Q: What does LDA give for Li₃PSe₄ [P4̄3m]?
A: The K_0 is 10 GPa.

Q: What does r²SCAN give for LiKO [Cmce]?
A: The computed minimum vertical band gap is 3.249 eV.

Q: What does HSE06 give for PbCdBr₆ [R3̄]?
A: The average volume per atom is 32 A^3/atom.

Q: What does r²SCAN give for Sc2InAlN4 [Pm]?
A: The conduction-band effective mass is 0.27 m0.

Task: estimate the PBEsol result for La₂O₃ [Pbcn].
Answer: ε_s 26
As measured, La2O3 (P-3m1) has a static permittivity of 30 (approximate value).

Task: estimate the PET-MAD-S 1.6 (machine-learned potential) result for Cu₆TiIr [P4/mmm].
Answer: lowest zone-centre optic mode frequency (negative when imaginary) 110.8 1/cm

Q: What does rVV10 give for GaSbSeTe₂ [C2/m]?
A: The average volume per atom is 32 A^3/atom.

Q: What does PBEsol give for InIr₂Hf [P4/mmm]?
A: The ΔH_f is -0.6 eV/atom.

Q: What does PET-OMAD-S (machine-learned potential) give for Rh₂Pt [Cmcm]?
A: The average volume per atom is 14 A^3/atom.

Q: What does r²SCAN+D3(BJ) give for Sb₆S₃Se₂Te₄ [Cm] (remark: without LO-TO splitting)?
A: The highest-frequency Γ mode without LO–TO splitting is 247 1/cm.

Task: estimate the PBEsol result for SnAl₄ [I4/m].
Answer: density of states N(E) averaged over approximately E_F ± 0.2 eV 0.433 states/eV per atom

Q: What does HSE06 give for Ga₃Sc₄N₇ [R3m] (on the lattice of Sc4In3N7)?
A: The computed minimum vertical band gap is 2.338 eV.

Q: What does PBEsol give for Ga₅N₄Sb [R3m]?
A: The ΔH_f is -0.4 eV/atom.

Q: What does r²SCAN give for IrIn6 [P4/mmm] (-1.5% biaxial strain in the (110) plane)?
A: The average volume per atom is 24 A^3/atom.

Q: What does HSE06 give for Cs2SrMg2S4 [C2/m] (+1.6% biaxial strain in the (001) plane)?
A: The unit-cell parameter a is 16.62 angstrom, the b-axis lattice constant is 4.321 angstrom, the c-axis lattice parameter is 8.157 angstrom, the crystallographic density D_x is 3.189 g/cm^3, the average nearest-neighbour interatomic distance is 2.749 angstrom and the shortest center-to-vertex distance in the S coordination polyhedron is 2.392 angstrom.

Q: What does SCAN give for NaTlS2 [P-6m2]?
A: The ΔH_f is -0.6 eV/atom.